DFT results

organosilicate glass (SiCOH) with one methyl group to three Si (modelled as Si30C10O55H30), one NH3 molecule, at one cell's lowest site, centred 2.8 Å from the nearest atom of the undisturbed glass, closest contact H to O 2.44 Å | PBE0-D3(BJ) on r²SCAN+rVV10 geometries (remark: not checked against measurements; the glass is a bond-switching model) | solution energy (relative to the free gas, negative if bound) -0.41 eV
breakdown of CCC already adsorbed on ruthenium (0001) into C2* and adsorbed C | harmonic transition-state theory on RPBE//rev-vdW-DF2 (remark: only an estimate, as no saddle converged) | decadic logarithm of the forward rate coefficient in s⁻¹ at 200 °C -1.3 | decadic logarithm of the forward rate coefficient in s⁻¹ at 300 °C 1.2 | decadic logarithm of the forward rate coefficient in s⁻¹ at 400 °C 3.0 | base-10 logarithm of the per-site reverse rate constant in s⁻¹ at 300 °C and unit coverages -0.9
SiH4 on an aminated monoclinic HfO2(001) slab with 3.8 bridging NH2 and 3.8 bridging OH per nm², coverage 0.95 × 10¹⁴ cm⁻², molecular state | RPA@PBEsol//r²SCAN+rVV10 (remark: not checked against measurements; the surface is metastable, as it has a lower form) | ΔE_ads (negative means binding) -0.21 eV
reaction PtCl2(g) → PtCl(g) + Cl(g) | r²SCAN-D4//ωB97X-D3(BJ) (remark: not checked against measurements) | 0 K bond dissociation energy 4.14 eV
gas-phase reaction NbI5 → NbI4 + I | a collision-limit estimate on PBE0-D3(BJ) with Lindemann falloff (remark: not checked against measurements) | log10(k_max / s⁻¹) at 300 °C in 100 Pa N2, with k_max an upper bound on the rate constant 2.7
SiBrI(a) → SiI(a) + Br(a) on the Si-terminated (110) face of Mo3Si | harmonic transition-state theory on RPBE//rev-vdW-DF2 | decadic logarithm of the forward rate coefficient in s⁻¹ at 200 °C 9.1 | decadic logarithm of the forward rate coefficient in s⁻¹ at 300 °C 9.7 | decadic logarithm of the forward rate coefficient in s⁻¹ at 400 °C 10.2 | base-10 logarithm of the per-site reverse rate constant in s⁻¹ at 300 °C and unit coverages 9.0
gas-phase dissociative electron attachment e⁻ + W(O)Me2 → W(O)Me + CH3⁻ | PBE0-D3(BJ)//ωB97X-D3(BJ) (remark: not checked against measurements; a ground state's spin is unsure) | thermodynamic threshold (T = 0 K) 3.32 eV
gas-phase dissociative electron attachment e⁻ + n-C3F7OCH3 → CH3OCF2CFCF3 + F⁻, parent molecule: heptafluoropropyl methyl ether | PBE0-D3(BJ)//ωB97X-D3(BJ) (remark: not checked against measurements) | thermodynamic threshold (T = 0 K) 1.58 eV
bare Cu(111), tricarbonyl(trimethylenemethane)ruthenium adsorbed on a full inhibitor layer of trichloro(propyl)silane (bound by Si(nPr)Cl3 → SiC3H7Cl2* + Cl*; 2.0 per nm²), 1.48 nm² cell | transition-state theory on r²SCAN+rVV10 (remark: not checked against measurements; with estimated vibrations) | log10 k_des (k_des in s⁻¹) for desorption of the intact molecule at 150 °C 12.2
H diffusion toward the bulk at the Al-terminated Al3Ti(110) surface, H areal density 1.4 nm⁻², from the energetically preferred site in the top 2.15 Å to that 2.15–4.3 Å below the surface | BEEF-vdW on rescaled rev-vdW-DF2 geometries (remark: not checked against measurements) | overall ΔE‡ (no ZPE correction) 0.18 eV
S segregant at the Ti-terminated Mo(110)/TiN(111) coincidence interface, interfacial solute density of one atom per 0.98 nm², 14:13 surface cells in coincidence at 0.8°, TiN side strained by 0.2% and -2.7% | DFT (PBEsol) (remark: the same calculation in r2SCAN missed its lab check; an idealized interface, with no sites tried inside the TiN) | Rice-Wang ΔW_sep per solute, solute retained on the cleaved TiN surface (< 0 embrittling) -3.30 eV
gallium phosphide, point defect Na_Ga, charge state -2, free-carrier scattering neglected, defect concentration 1 × 10²⁰ cm⁻³ | HSE06 (partly with r²SCAN force constants) + T-matrix and Boltzmann transport (remark: the same calculation in r2SCAN missed its lab check on dopants that give free carriers; the defect's scattering is probably a little low) | lattice thermal conductivity at 300 K with a boundary scattering length of 20 nm 6.09 W/(m·K) | lattice thermal conductivity at 300 K with a boundary scattering length of 100 nm 12.3 W/(m·K) | lattice thermal conductivity at 300 K with a boundary scattering length of 1000 nm 21.2 W/(m·K)
amorphous SiO2 between Ru(0001) electrodes with 1.1 more O per nm², O atom (bonded to 2 Si at 1.62 to 1.67 Å with an angle of 127°; 2.6 Å from the defect's centre; 4.1 Å into the amorphous SiO2 from the electrode's outer plane) at an O vacancy (3.8 Å into the amorphous SiO2 from the electrode's outer plane) in a stack | PBEsol ΔSCF on r²SCAN geometries (remark: atoms' shifts narrowly missed their lab check; one small model of the interface; the oxide's binding energies are probably too high) | O 1s BE (vs. EF, calibrated to one measured line) 532.27 eV
wurtzite GaN (P63mc), F on N's site next to a vacancy of Ga, charge 0, spin 1/2, about C1 symmetry, nucleus: Ga with 4 N at 1.92 to 1.96 Å, 1.92 Å from the atom with the most spin | r²SCAN on HSE06 geometries | ⁶⁹Ga quadrupole coupling constant 13.6 MHz | site spin magnetisation (Voronoi-cell integration) -0.007 electrons
initially bare RuAl(110), after adsorbing 1.0 O per nm², reaction 1/2 O2(g) → O(surface), 1.00 nm² cell | r²SCAN+rVV10 (remark: this method missed its lab check; r2SCAN+rVV10's magnetism here may be an artefact) | average ΔE of reaction over the coverage range from zero to the present coverage -3.27 eV
molybdenum (Im-3m), Zr solute substituting for Mo at the edge dislocation with Burgers vector 1/2⟨111⟩, 1/2⟨111⟩(110) slip system, dislocation line along ⟨112⟩, one defect every 7.7 Å along the dislocation | DFT (PBEsol) | Zr nearest-neighbour distance in bulk 2.75 Å | Löwdin charge of Zr in the bulk -0.11 e
solid Ga(C4H11N)(Me)Cl2 (C4H11N has SMILES CC(C)(C)N), molecular crystal, space group P212121, 4 formula units per primitive cell, hypothetical packing copied from the Al analogue | r²SCAN-D4//rev-vdW-DF2 (remark: the same calculation in rev-vdW-DF2 missed its lab check on differences between like compounds) | sublimation energy at 0 K without ZPE 112.3 kJ/mol | enthalpy of sublimation at 298 K 106.9 kJ/mol | change in D4 dispersion energy on sublimation (static, gas minus crystal) 46.4 kJ/mol
AlCl3 on hydroxylated β-Ga2O3(010) with 5.8 nm⁻² terminal and 5.8 nm⁻² bridging OH, coverage 0.73 × 10¹⁴ cm⁻², molecular state | HSE06-D3//r²SCAN+rVV10 (remark: not checked against measurements; counts from the monomer, though the vapour can be largely dimers; at best metastable, as a reacted form is lower in r2SCAN+rVV10) | ΔE_ads (negative means binding) -2.63 eV
bare NiSi (010) substrate (Pnma axes, b < a, c), O atom (bonded to N, and to Si of the surface) of intact adsorbed N2O, coverage = 0.89/nm2 | r²SCAN+rVV10 (remark: the thin slab distorts; the surface is metastable, as it has a lower form; at best metastable, as a reacted form is lower; a bond of the surface opens) | r(O-N) 1.46 Å | adsorbate–surface O–Si bond length 1.73 Å | vertical offset Δz from the highest non-H atom of the pre-adsorption surface 1.5 Å
aqueous cleavage of the Si-C bond of Si(OH)3-CH2Cl (a cluster model of a low-k film, as made or after a plasma) by water, 3 additional explicit water molecules, pure water, associative mechanism | DLPNO-CCSD(T)/CBS//B3LYP-D4 plus ωB97M-V/SMD solvation (remark: this method missed its lab check) | reactant-complex free energy at 25 °C, referenced to the free reactants 8.5 kJ/mol | relative Gibbs energy of the intermediate adduct (25 °C, separated reactants taken as zero) 57.3 kJ/mol | ΔG(TS2) vs. separated reactants (Si–C scission, 2 H transfers, 25 °C) 180.3 kJ/mol | G_rel of the product complex (25 °C, reference: infinitely separated reactants) -86.7 kJ/mol
gas-phase dissociative electron attachment e⁻ + SiBr(NMe2) → SiBr + NMe2⁻ | ωB97M-V//ωB97X-D3(BJ) (remark: not checked against measurements) | thermodynamic threshold (T = 0 K) 3.57 eV
gas-phase reaction Ni(CO)3(NH3) → Ni(CO)2(NH3) + CO | a collision-limit estimate on CCSD(T)//PBE0-D3(BJ) (remark: not checked against measurements; the program warned about an electronic state) | log10 of the upper limit to the high-pressure-limit rate constant (s⁻¹) at 200 °C 5.2 | log10 of the upper limit to the high-pressure-limit rate constant (s⁻¹) at 300 °C 7.5 | log10 of the upper limit to the high-pressure-limit rate constant (s⁻¹) at 400 °C 9.1
low-density amorphous InGaZnO4 (5.53 g/cm³), In atom (with a share of the trapped electrons; neighbours O at 2.20, 2.24, 2.26 and 2.34 Å; nearest metal Zn at 2.70 Å; 3.88 Å from the defect) at interstitial H (charge -1; as a hydroxyl; nearest metals In at 2.5 Å, In at 2.7 Å, Ga at 2.9 Å, In at 3.0 Å and Ga at 3.0 Å) | LAK ΔSCF on r²SCAN geometries (remark: not checked against measurements; a learned potential made the glass; it may ionize in a larger cell; metals trap two of the electrons, and in HSE06 such forms are almost never as stable as charge +1; without the cell's charged background, about 0.2 eV higher per unit of positive charge) | In 3d XPS binding energy shift vs. the mean over In atoms in the defect-free film -0.59 eV
fluorinated α-Al2O3(0001), with 10.2 F per nm², ligand transfer F* + Si(CH3)4 → CH3* + SiF(CH3)3, which hands CH3 to a top Al atom (originally bonded to 2 O and 2 F), 1.37 nm² cell | HSE06-D3(BJ)//r²SCAN+rVV10 (remark: r2SCAN+rVV10 missed its lab check on barriers; a higher saddle may lie on the way; the starting site has a lower form) | intrinsic barrier from the adsorbed state 1.04 eV | TS energy relative to separated reactants 0.69 eV | reverse activation energy from the adsorbed products 1.43 eV | overall barrier including desorption (largest rise from any state to a later one) 1.04 eV
gaseous Sr(OtBu)2 | PBE0-D3(BJ) | interatomic distance between the central strontium atom and the oxygen atom of the ligand 2.152 Å | IAO charge on the central Sr 1.92 e | atoms-in-molecules (AIM) charge of the central Sr atom 1.65 e
β-lithium aluminide (Fd-3m) | r2SCAN meta-GGA (remark: not checked against measurements) | total Fermi surface area, summed over both spins 7.26 Å⁻² | vF (Fermi-surface average) 5.68 ×10⁵ m/s | N(EF) 0.170 states/(eV atom)
amorphous 1:4:1 indium-gallium-zinc oxide, In atom (neighbours O at 2.10, 2.13, 2.14, 2.15 and 2.18 Å; nearest metal Ga at 2.98 Å; 7.6 Å from the defect) at an O vacancy holding one H (charge 0; as H on metal; the missing O was bonded to 1 In, 1 Ga and 2 Zn; nearest metals Zn at 1.7 Å, Zn at 1.9 Å, Ga at 2.2 Å, In at 2.4 Å and Ga at 3.5 Å) | HSE06 on r²SCAN geometries (remark: a learned potential made the glass; this form is never the stable one in HSE06) | s-orbital spin population in the atom's PAW sphere 0.003 electrons | np↑ − np↓ within the atomic PAW sphere 0.001 electrons | spin-up minus spin-down d occupation in the atom's PAW sphere 0.001 electrons
dissociative electron capture by gaseous GeBr2I to give GeBrI + Br⁻ | r²SCAN-D4//ωB97X-D3(BJ) (remark: not checked against measurements) | thermodynamic threshold (T = 0 K) -1.53 eV
Si2H6 coadsorbed with a pre-existing CH3CH(CH3)O adlayer (4.4 per nm²) on Si-terminated C54-TiSi2(111), in-plane cell area 1.36 nm² | rev-vdW-DF2 (remark: this method missed its lab check on clean surfaces; the surface itself rearranges; the layer rearranges into a lower form than its reference; an adsorbed state may be short-lived; the search may have missed a lower arrangement of the layer) | binding energy to the surface (negative if bound) -0.24 eV
In-Zn-O in the amorphous phase (In:Zn at. ratio 1:1), O atom (bonded to 2 In and 2 Zn; 2.69 Å from the defect) at an O vacancy (charge 0; the missing O was bonded to 4 In; nearest metals In at 1.7 Å, In at 2.2 Å, In at 2.3 Å, In at 2.6 Å and Zn at 3.1 Å) | HSE06 on r²SCAN geometries (remark: such values missed their lab check; a learned potential made the glass; includes a lasting rearrangement of the glass; the sign means little, as η is near 1) | electric quadrupole coupling constant C_Q of the O-17 nucleus 2.74 MHz
the reactant complex of the gas-phase reaction HfI4 + SiF(OSiH3)3 → HfFI3 + SiI(OSiH3)3, singlet; second reactant: a molecular model of a fluoride; surface modeled: silica | PW6B95-D3(BJ)//ωB97X-D3(BJ) (remark: not checked against measurements) | H − H(separated reactants) at 298 K -54.4 kJ/mol
rock salt AlN with Ca on 8.33% of the cation sites and O on 8.33% of the anion sites, stress-free, one quasi-random Al44Ca4N44O4 cell | DFT-LDA (remark: not checked against measurements) | unit-cell parameter a 4.083 Å